DFT results

We ran transition-state theory on r2SCAN+rVV10 on the reaction C6H13S* + H2O → HexSH + OH* at a full inhibitor layer of hexanethiol (bound by HexSH → C6H13S* + ½ H2; 6.1 per nm²) on pristine Cu(111) (1.48 nm² cell, gas at 10 Pa) (remark: this method missed its lab check on layers' densities and losses; a higher saddle may lie on the way) and found that its lg(k_rev/s⁻¹), T = 250 °C is 12.8 and its base-10 logarithm of the reactive sticking coefficient, 250 °C is -15.3.

When the reaction F* + MoOCl4 → Cl* + MoOFCl3 on a-Al2O3 with 7.2 F/nm² (1.11 nm² cell, gas at 10 Pa) is calculated with transition-state theory on optB88-vdW//r2SCAN+rVV10 (remark: r2SCAN+rVV10 missed its lab check on sticking probabilities; a lower path may exist; one patch of a glass that a learned potential made; the slab has a lower form), the lg(k_rev/s⁻¹), T = 250 °C is 11.1 and the base-10 logarithm of the reactive sticking coefficient, 250 °C is -3.8.

When the reaction Ru(EtCp)2 → C14H17Ru* + H* (by C-H scission, on the surface's metal atoms; Ru(EtCp)2 = bis(ethylcyclopentadienyl)ruthenium) at a full inhibitor layer of N,N-dimethylaniline (bound by PhNMe2 → C8H10N* + ½ H2; 2.2 per nm²) on clean TiN(100) (1.78 nm² cell, gas at 10 Pa) is calculated with transition-state theory on r2SCAN+rVV10 (remark: not checked against measurements; a higher saddle may lie on the way; with estimated vibrations), the lg(k_rev/s⁻¹), T = 250 °C is 5.2 and the base-10 logarithm of the reactive sticking coefficient, 250 °C is -26.0.

We ran transition-state theory on rev-vdW-DF2//r2SCAN+rVV10 on the reaction O-H* + Si(nPr)(OMe)3 → O-Si(nPr)(OMe)2* + MeOH (Si(nPr)(OMe)3 = trimethoxy(propyl)silane) on non-crystalline HfO2 with 6.7 surface OH groups per square nanometer (1.19 nm² cell, gas at 10 Pa) (remark: this method missed its lab check on sticking probabilities; one patch of a glass that a learned potential made; other bonds change too) and found that its lg(k_rev/s⁻¹), T = 250 °C is 4.7.

When the reaction [C4H10N]H* + RuO4 → [C4H10N]ORuO2(OH)* at a full inhibitor layer of butylamine (bound by BuNH2 → C4H11N*; 1.7 per nm²) on NH2/NH-terminated amorphous Si3N4 (4.3 NH2/nm², 4.3 NH/nm²) (1.16 nm² cell, gas at 10 Pa) is calculated with transition-state theory on HSE06-D3(BJ)//r2SCAN+rVV10 (remark: not checked against measurements; its edge-sharing tetrahedra may be unusually reactive; its electronic state is in doubt; one patch of a glass that a learned potential made; the slab has a lower form; with estimated vibrations), the lg(k_rev/s⁻¹), T = 250 °C is -14.2 and the base-10 logarithm of the reactive sticking coefficient, 250 °C is -3.2.

When the reaction O-H* + MoF6 → O-MoF5* + HF on non-crystalline Ta2O5 with 4.7 surface OH groups per square nanometer (1.27 nm² cell, gas at 10 Pa) is calculated with transition-state theory on HSE06-D3(BJ)//r2SCAN+rVV10 (remark: r2SCAN+rVV10 missed its lab check on sticking probabilities; a lower path may exist; a proton moves first, over the path's highest saddle; one patch of a glass that a learned potential made; other bonds change too; the slab has a lower form), the lg(k_rev/s⁻¹), T = 250 °C is 6.3 and the base-10 logarithm of the reactive sticking coefficient, 250 °C is 0.0.

When the reaction C4H9S* + H2O → BuSH + OH* at a full inhibitor layer of butanethiol (bound by BuSH → C4H9S* + ½ H2; 5.9 per nm²) on pristine Mo(110) (1.54 nm² cell, gas at 10 Pa) is calculated with transition-state theory on optB88-vdW//r2SCAN+rVV10 (remark: r2SCAN+rVV10 missed its lab check on layers' densities and losses; a higher saddle may lie on the way), the lg(k_rev/s⁻¹), T = 250 °C is 11.6 and the base-10 logarithm of the reactive sticking coefficient, 250 °C is -13.0.

When the reaction C6H13S* → C6H13* + S* at a full inhibitor layer of hexanethiol (bound by HexSH → C6H13S* + ½ H2; 6.1 per nm²) on pristine W(110) (1.48 nm² cell) is calculated with transition-state theory on rev-vdW-DF2//r2SCAN+rVV10 (remark: r2SCAN+rVV10 missed its lab check on layers' densities and losses; the products may lie far above their lowest places; the reference surface relaxed to a lower form), the lg(k_rev/s⁻¹), T = 250 °C is 8.1.

We ran transition-state theory on r2SCAN+rVV10 on the reaction Hf(NO3)4 → HfN4O12* (with its ring open) at a full inhibitor layer of acetic acid (bound by AcOH → C2H3O2* + ½ H2; 7.6 per nm²) on pristine Ru(0001) (1.57 nm² cell, gas at 10 Pa) (remark: not checked against measurements; a product has no bond to the surface, and might desorb; an inhibitor lifts off the surface, over an unknown barrier; includes a rearrangement of the surface; the inhibitors move aside, over an unknown barrier; with estimated vibrations) and found that its lg(k_rev/s⁻¹), T = 250 °C is -5.4.

We ran transition-state theory on rev-vdW-DF2//r2SCAN+rVV10 on the reaction [C4H9O3P]H* + MoCl5 → [C4H9O3P]MoCl4* + HCl at a full inhibitor layer of butylphosphonic acid (bound by BuPO3H2 + OH* → PC4H10O3* + H2O; 0.7 per nm²) on model SiOCH: methylated a-SiO2, 2.8 Si-CH3 nm⁻², 1.4 OH nm⁻² (1.45 nm² cell, gas at 10 Pa) (remark: not checked against measurements; a chelated product may be lower; one patch of a glass that a learned potential made; the slab may have a lower form; with estimated vibrations) and found that its lg(k_rev/s⁻¹), T = 400 °C is 11.1, its Arrhenius activation energy for desorption of the gaseous product at 400 °C is 0.39 eV and its log10[k_des(product) (s⁻¹)] at 400 °C is 10.8.

We ran transition-state theory on optB88-vdW//r2SCAN+rVV10 on the reaction N-H* + HfI4 → N-HfI3* + HI on AlN(0001) with 3/4 ML NH2 and 1/4 ML NH3 on the top-layer Al atoms (1.00 nm² cell, gas at 10 Pa) (remark: r2SCAN+rVV10 missed its lab check on sticking probabilities; the adsorbed by-product has given its proton to another atom; the polar slab has an unscreened field) and found that its lg(k_rev/s⁻¹), T = 250 °C is 10.0.